crystal & symmetry & system & functional & remark & substitution energy [eV] \\
\hline
HfPtGe & Pnma & Si substituting for Ge, 1 in 8 & HSE06 & doubtful: it includes the strain energy of another functional's geometry & -0.60 \\